## MgNiO2 [P4/mmm, #123], (001) surface
r²SCAN+U results
surface energy per unit area: 1.15 J m⁻²

## Er2Sc3S6 [C2/m], (10-1) surface
DFT-r2SCAN results
surface energy per unit area: 0.64 J m⁻²